Computed values

[ωB97X-D3(BJ)] reaction of HfI4 with PH3 to form Hf(PH2)I3 and HI in the gas phase: d(Hf–P) of the new bond in the first product = 2.52 Å, Mayer's bond order for the new hafnium-phosphorus bond in the first-listed product = 1.15, Hirshfeld partial charge on the Hf atom of the first product = 0.42 e, newly formed H–I bond distance in product 2 = 1.61 Å, Mayer bond order (MBO) of the newly formed H–I bond in the second product = 0.99